| crystal | case | functional | remark | shortest Co-Ta distance from the solute [Å] | shortest Co-Ru distance from the solute [Å] | net atomic charge of the Co solute (Bader) [e] | μ_Hirshfeld(Co solute) [μ_B] | cobalt solute atomic volume from Voronoi analysis [Å^3] |
|---|---|---|---|---|---|---|---|---|
| Co-doped Ru(0001)/bcc Ta(110) coincidence interface | energetically most stable site, one solute per 0.76 nm², matched 6:5 in surface cells, 19.5° rotated, Ta at 0.2% and -1.8% strain | r2SCAN | an idealized interface, with no sites tried inside the Ta | 2.48 | 2.51 | 0.00 | 1.58 | 14.0 |